Computed values

Na₂NiVF₇ (Imma) by r²SCAN => enthalpy of formation -2.93 eV atom⁻¹
Mn₃Pd₂F₁₀ (Pbcn) by r2SCAN+U => ρ 4.74 g/cm^3, ΔE vs. competing phases 22 meV per atom